[r²SCAN] (0001)-oriented ruthenium with 11.9 × 10¹⁴ oxygen atoms/cm² added to its bare surface, recoil ejection of O from the surface, O knocked outward at 0° to the surface normal, no atom higher, 3 O-Ru bonds to the substrate, 0.76 nm² supercell at 0 K: mean d_O-Ru to the surface prior to the kick = 1.98 angstrom, q(O) of the kicked atom (Bader partitioning, before recoil) = -0.74 e, mean Bader charge ⟨q_Ru⟩ of its bonding partners before the recoil = 0.55 e